First-principles data

Mg2SiTe4 [Pnma] by r²SCAN+rVV10 → hole mass (along b) 0.47 m_e, hole mass (along a) 0.87 m_e, hole mass (along c) 1.2 m_e
titanium molybdenum carbide Ti$_{2}$Mo$_{2}$C$_{3}$ [C2/m] by r²SCAN → calculated band gap 0.00 eV
strontium copper tantalum oxide Sr$_{2}$CuTaO$_{6}$ [Fm$\bar{3}$m] by r²SCAN → magnetic moment 0.00 μB per atom
ScRu2B3 [Cmcm] by r²SCAN → volume 10.5 Å³ per atom
intermetallic Sr$_{2}$Au$_{4}$Zn$_{3}$In [P$\bar{4}$m2] by r²SCAN → bulk modulus 72 GPa
intermetallic YPdAuSn [F$\bar{4}$3m] by r²SCAN → states at Fermi level with spin-orbit coupling 0.35 per eV per atom
K3ScCl6 [P21/c] by r²SCAN+rVV10 → electron density of states mass 12 m_e, effective density of conduction states at 300 K 1.1e+21 per cm³, distance to the next conduction band 0.00 eV, hole mass 5.8 m_e, hole density of states mass 5.3 m_e, effective density of valence states at 300 K 3.1e+20 per cm³
Ti(SeO$_{3}$)$_{2}$ [R3] by r²SCAN+rVV10 → hole mass (in the ab plane) 1.6 m_e, hole mass (along c) 1.1 m_e
calcium chromium manganese phosphide CaCrMnP$_{2}$ [I$\bar{4}$m2] by r²SCAN → nearest neighbours (Cr–P) 2.39 Å, nearest neighbours (Mn–P) 2.39 Å, nearest neighbours (Ca–P) 3.16 Å
barium silver copper fluoride BaAgCu$_{2}$F$_{8}$ [I$\bar{4}$] by r²SCAN+U → magnetic moment 0.08 μB per atom
yttrium zinc silicide Y$_{2}$Zn$_{2}$Si$_{3}$ [Cmcm] by r²SCAN → resistivity times mean free path along worst axis 69.4 ×10⁻¹⁶ Ω m²
C$_{9}$H$_{9}$Br$_{3}$N$_{2}$O$_{3}$ [P$\bar{1}$] by r²SCAN+rVV10 → volume 11.7 Å³ per atom